We ran HSE06 on Zr₅Sb₃Se [P6₃/mcm] and found that its mean density of states in a window of roughly ±0.4 eV centred on E_F is 0.469 states/eV per atom.
We ran GGA-PBEsol on Ga incorporated on the B sublattice (Ga_B) in FeB-type TiB (12.5% Ga substitution) and found that its mean density of states in a window of roughly ±0.4 eV centred on E_F is 0.526 states/eV per atom.
We ran r²SCAN on B incorporated on the C sublattice (B_C) (next to 3 Hf and 3 V) in Hf₂VC₃ [P3̄m1] (site fraction 1/12) and found that its mean density of states in a window of roughly ±0.4 eV centred on E_F is 0.312 states/eV per atom.
We ran GGA-PBEsol on Mn substituting for Cu in Cu3Sn [P63/mmc] (16.7% Mn) and found that its mean density of states in a window of roughly ±0.4 eV centred on E_F is 0.438 states/eV per atom, its spin polarization near E_F is -25.32 %, its net spin magnetic moment per cell is 3.571 μB and its largest local magnetic moment (spin contribution) is 3.351 μB.
When Se substituting for Te (site 3 of 3) in Y8Sb3Te4 [C2/m] (1 in 8) is calculated with LDA, the mean density of states in a window of roughly ±0.4 eV centred on E_F is 0.491 states/eV per atom.
When Cs3KAg4F12 [P422] is calculated with LAK, the mean density of states in a window of roughly ±0.4 eV centred on E_F is 0.262 states/eV per atom.
When SrCaScCuO₆ [F4̄3m] is calculated with GGA-PBEsol, the mean density of states in a window of roughly ±0.4 eV centred on E_F is 0.499 states/eV per atom and the highest zone-center phonon frequency of the computed cell is 729.8 cm⁻¹.
We ran GGA-PBEsol on a neutral Mo-on-Ti antisite defect (Mo_Ti) (12-fold site) in Ti₃WMo₂B₄ [Amm2] (30-atom simulation cell) and found that its mean density of states in a window of roughly ±0.4 eV centred on E_F is 0.350 states/eV per atom.